{"formula": "Hf4AlC2As", "sg": "P-6m2", "xc": "HSE06", "remark": "doubtful: it includes the strain energy of another functional's geometry", "E_form [eV/atom]": -0.9}
{"formula": "Sr2SiO4", "sg": "I4/mmm", "xc": "RPA@r2SCAN", "E_form [eV/atom]": -3.1, "observed": "Sr2SiO4 (phase not stated): formation enthalpy -2305 kJ/mol"}
{"formula": "SrAu2SiSSe3", "sg": "P1", "xc": "r2SCAN", "E_form [eV/atom]": -0.8}
{"formula": "ZrTiAg", "sg": "I4mm", "xc": "r2SCAN+D3(BJ)", "E_form [eV/atom]": -0.1}
{"formula": "BaCdIn3", "sg": "I-4m2", "xc": "LDA", "remark": "doubtful: it includes the strain energy of another functional's geometry", "E_form [eV/atom]": -0.4}
{"formula": "Mg2Zn2SeTe3", "sg": "P-4m2", "xc": "HSE06", "E_form [eV/atom]": -0.9}
{"formula": "AgMg2BO4", "sg": "I-42m", "xc": "r2SCAN", "E_form [eV/atom]": -2.3}
{"formula": "Na2CuPS4", "sg": "I-4", "xc": "HSE06", "remark": "doubtful: it includes the strain energy of another functional's geometry", "E_form [eV/atom]": -0.8}